| Formula | Space group | Case | Method | Result |
|---|---|---|---|---|
| Ag3Co6Rh | No. 156 | constrained to the Ir3RhCo6 lattice | DFT-HSE06 | density of states N(E) averaged over approximately E_F ± 0.2 eV 0.320 states/eV per atom; degree of spin polarisation around E_F -21.44 %; maximum atom-resolved spin moment 2.276 Bohr magnetons |
| InNi5 | P-62m | - | MS-B86bl | density of states N(E) averaged over approximately E_F ± 0.2 eV 1.159 states/eV per atom; degree of spin polarisation around E_F -58.05 %; maximum atom-resolved spin moment 0.518 Bohr magnetons |
| MnTe5F | P-1 | - | r2SCAN+rVV10 | density of states N(E) averaged over approximately E_F ± 0.2 eV 0.296 states/eV per atom; degree of spin polarisation around E_F 43.64 %; maximum atom-resolved spin moment 4.267 Bohr magnetons |
| HfNi4Hg | F-43m | - | TM | density of states N(E) averaged over approximately E_F ± 0.2 eV 0.702 states/eV per atom |
| Br6HPd | No. 12 | - | DFT (LDA) | density of states N(E) averaged over approximately E_F ± 0.2 eV 0.792 states/eV per atom |
| AuIn4Pd | No. 123 | - | DFT-r2SCAN | density of states N(E) averaged over approximately E_F ± 0.2 eV 0.315 states/eV per atom |
| Al5W | No. 155 | biaxially strained by +1% in the (10-10) plane | LDA+SOC | density of states N(E) averaged over approximately E_F ± 0.2 eV 0.265 states/eV per atom; strain energy per atom 2.777 meV atom⁻¹; average in-plane normal stress (+ tensile, − compressive) 2.982 GPa |
| CoGeOS | P4/nmm | - | LDA (VWN) | density of states N(E) averaged over approximately E_F ± 0.2 eV 0.472 states/eV per atom |